DFT-r2SCAN run on WSrBa2O6 (space group I4/m) finished: hole effective mass mh* in the (001) plane = 4.2 m₀, hole effective mass along the c axis = 9.5 m₀
DFT-r2SCAN run on NpAcLaN4 (space group I4mm) finished: hole effective mass mh* in the (001) plane = 1.3 m₀, hole effective mass along the c axis = 2.9 m₀
r²SCAN+U run on CoP4O12 (space group P-1) finished: hole eff. mass (26° from [111]) = 1.9 m₀, hole eff. mass (15° from [10−1]) = 6.5 m₀, hole eff. mass (17° from [1−10]) = 16 m₀
DFT-r2SCAN run on NaPtO(SO4) (space group C2/c) finished: hole effective mass along the c axis = 0.55 m₀, hole effective mass along the b axis = 32 m₀, hole effective mass along a* = 38 m₀
DFT-r2SCAN run on NiBaIO6 (space group P312) finished: hole effective mass mh* in the (001) plane = 4.3 m₀, hole effective mass along the c axis = 12 m₀
DFT-r2SCAN run on Ni2GeSe4 (space group Pnma) finished: mh* along a = 1.2 m₀, hole effective mass along the c axis = 2.2 m₀, hole effective mass along the b axis = 3.4 m₀
r²SCAN+U run on NiHg2TeO6 (space group R-3) finished: hole effective mass mh* in the (001) plane = 1.8 m₀, hole effective mass along the c axis = 3.5 m₀
r²SCAN+rVV10 run on Cr2Se9 (space group C2/c) finished: hole effective mass along the c axis = 1.4 m₀, hole effective mass along the b axis = 7.8 m₀, hole effective mass along a* = 18 m₀
r²SCAN+U run on VSb2F8 (space group C2/c) finished: mh* (4° from a) = 38 m₀
DFT-r2SCAN run on Pu2CuRbS4 (space group Cmcm) finished: mh* along a = 1.9 m₀, hole effective mass along the c axis = 2.0 m₀
DFT-r2SCAN run on CdNa2OTe (space group P4/mmm) finished: hole effective mass mh* in the (001) plane = 12 m₀, hole effective mass along the c axis = 0.36 m₀
r²SCAN+rVV10 run on C15H10BrNO2 (space group Cc) finished: hole effective mass along the c axis = 4.3 m₀, hole effective mass along the b axis = 50 m₀